First-principles data

Calculations on low-density amorphous InGaZnO4 (mass density 4.75 g/cm³) containing an Cl_i defect (charge -1, as a chloride ion, with Cl bonded to Zn at 2.25 Å, Zn at 2.67 Å) with r2SCAN (remark: a learned potential made the glass) yield a highest local vibrational mode frequency of the defect (harmonic, frozen host) of 242 1/cm and an atoms-in-molecules (AIM) charge on that chlorine atom of -0.67 e.
With HSE06, we obtain for Si_{i} in α-quartz SiO2 (P3_221) (in its lowest form at each charge) (remark: a doubtful state; depends on the cell's size; not checked against measurements) a linear pressure coefficient of ε(+2/+1) − E_VBM of 93 meV/GPa and a shift per unit pressure of the (+2/+1) trap depth measured from the conduction band edge, EC − ET of 12 meV/GPa.